Simulation summary

B2GP-PLYP-D3(BJ)//ωB97X-D3(BJ) run on e + BF → B+ + F- + e (ion-pair production, gas phase) (remark: not checked against measurements) finished: thermochemical threshold energy at 0 K = 12.82 eV
ωB97M-V//ωB97X-D3(BJ) run on gas-phase dissociative ionization e⁻ + Hthd → thd + H⁺ + 2 e⁻, parent molecule: 2,2,6,6-tetramethyl-3,5-heptanedione (enol), thd: the neutral radical of the 2,2,6,6-tetramethyl-3,5-heptanedionato ligand finished: thermochemical threshold energy at 0 K = 17.62 eV